Computed values

DFT-HSE06 predicts that a (0 0 1)-oriented InNiO$_3$ surface (Pnma) (10.2 Å slab) has a net magnetic moment of 0.20 μB/atom. r2SCAN+SOC predicts that Pd$_{Ge}^{0}$ in Ge$_2$La$_2$Pd$_5$ (P4/mmm) (supercell of 36 atoms) has a density of states within about 0.4 eV of the Fermi level of 0.411 states/eV per atom. DFT-HSE06 predicts that CdPbSe$_2$ (R3m) has a calculated widest gap near the Fermi level of 1.712 eV and a calculated gap between filled and empty levels of 1.712 eV. DFT-HSE06 gives a (1 1 0)-oriented Ca$_2$LaY surface (P4mm) (5.3 Å slab) (remark: doubtful: it includes the strain energy of another functional's geometry) a surface energy of 0.62 J/m2. DFT-r2SCAN predicts that a (0001)-oriented Co$_3$Fe$_4$ surface (R-3m) (11.3 Å slab) has a net magnetic moment of 2.43 μB/atom. DFT-PBEsol predicts that Au$_2$CuTe$_4$ (C2/m) has a lattice constant a of 12.85 Å, a lattice constant b of 4.246 Å and a lattice constant c of 7.374 Å. DFT-r2SCAN gives ordered Hf$_{0.6}$Ti$_{0.4}$C (Immm) a formation energy of -1.08 eV/atom. DFT-HSE06 predicts that P$_{i}^{0}$ in As$_2$BIn$_2$P (Imm2) (30-site supercell, all Δμ = 0 relative to the elemental phases) (remark: doubtful: it includes the strain energy of another functional's geometry) has a formation energy of -1.05 eV. PBEsol+DMFT gives a neutral Cu interstitial in MgCr2Te4 (Fd-3m) (28-atom cell) a largest lasting moment of a d shell in the paramagnet of 3.567 μB and a largest instantaneous moment of a d shell of 3.746 μB. DFT (LDA) predicts that a (1 1 0)-oriented Ge surface (P4$_2$/mnm) (H-passivated thin film, t = 9.2 Å) has an ionization energy of 5.26 eV. DFT-PBEsol gives Al$_{Ba}^{0}$ (14-fold site) in Al$_6$Ba$_5$ (P-6m2) (supercell of 33 atoms) a density of states within about 0.4 eV of the Fermi level of 0.706 states/eV per atom. DFT-r2SCAN gives Zr$_{Ti}$ (site 1 of 2) in NbS$_8$SnTi$_2$ (C2) (1 out of 8) a density of states within about 0.4 eV of the Fermi level of 0.320 states/eV per atom. DFT-r2SCAN gives V$_{N}^{0}$ (site 1 of 4) in ordered Hf$_{2.5}$Zr$_{0.5}$N$_2$O$_3$ (Cm) (32-site supercell, all Δμ = 0 relative to the elemental phases) (remark: doubtful) a formation energy of 5.02 eV. r2SCAN-L gives C$_{N}$ in AlGaNP (P-4m2) (1 out of 8) (remark: doubtful: it includes the strain energy of another functional's geometry) a substitution energy of 2.34 eV. DFT-HSE06 predicts that a (1 1 0)-oriented B2 AlGd surface (7.6 Å slab) has a net magnetic moment of 3.92 μB/atom. DFT-PBEsol gives Ni$_6$SnTe$_2$ (I4mm) a density of states within about 0.2 eV of the Fermi level of 0.625 states/eV per atom. DFT-r2SCAN predicts that a (1 0 0)-oriented Ge$_2$Nb$_2$Ti surface (P4/mbm) (6.7 Å slab) has a surface energy of 2.54 J/m2. DFT-PBEsol gives Ti$_{In}$ in alpha′-Ag$_3$In (Pm-3m) (1 out of 8) a substitution energy of 0.61 eV. DFT-r2SCAN predicts that Al$_{Ti}$ (6-fold site) in C$_2$SiTi$_3$ (P6$_3$/mmc) (1 out of 24) has a density of states within about 0.4 eV of the Fermi level of 0.293 states/eV per atom. r2SCAN+rVV10 predicts that Sb$_{P}$ (site 1 of 2) in hexagonal PZr (P6$_3$/mmc) (1 out of 16) (remark: doubtful: it includes the strain energy of another functional's geometry) has a substitution energy of 2.72 eV. DFT-r2SCAN gives a (1 1 0)-oriented AlMgNi$_2$ surface (P4/mmm) (8.1 Å slab) a mean distance to the nearest neighbour of 2.453 Å, a distance between the film's outermost nuclei of 6.569 Å and a shortest distance between two atoms of 2.343 Å. DFT (LDA) gives Pd$_{Au}$ in Au$_2$Cu (I4/mmm) (1 out of 18) (remark: doubtful: the cells may differ in a second way, such as a distortion that only some of them made, so their differences needn't come from the stated change) a density of states within about 0.4 eV of the Fermi level of 0.268 states/eV per atom. AM05 gives V$_{Al}^{0}$ in AgAl$_2$LiSe$_4$ (I-42m) (40-site supercell, all Δμ = 0 relative to the elemental phases) (remark: doubtful: it includes the strain energy of another functional's geometry) a formation energy of 4.57 eV. DFT-HSE06 gives the (110) surface of ZnO2 (Pa-3) (8.6 Å film) an ionization energy of 6.38 eV. optB88-vdW gives V$_{Zn}^{0}$ (site 7 of 7) in ordered Hg$_{0.125}$Zn$_{0.875}$Se$_{0.125}$Te$_{0.875}$ (Pm) (supercell of 32 atoms) a calculated widest gap near the Fermi level of 0.597 eV and a calculated gap between filled and empty levels of 0.000 eV. HISS predicts that the (11-20) surface of Ba2MgAu (R3m) (4.7 Å film) has a work function of 2.49 eV. v2-sregTM gives GaSbSe$_2$Te (Pm) a calculated smallest direct gap of 0.822 eV. r2SCAN+D3(BJ) predicts that Mg2Cd3S3Te2 (R3m) has a volume of 27.7 Å³/atom. DFT-r2SCAN predicts that the (001) surface of MgCu4P2 (P42/mnm) (9.3 Å film) has a density of states within about 0.2 eV of the Fermi level of 0.155 states/eV per atom. DFT-r2SCAN gives a neutral In-on-Mg antisite in Mg2In3 (R-3m) (35-atom cell) a density of states within about 0.4 eV of the Fermi level of 0.345 states/eV per atom. DFT-PBEsol predicts that Ta2VFe3 (P63/mmc) has a transverse speed of sound in a polycrystal of 2.611 km/s and an elastic Debye temperature of 371.8 K. DFT-HSE06 gives a (1 0 1)-oriented MoNZr surface (P4/nmm) (11.8 Å slab) a calculated band gap of 0.00 eV.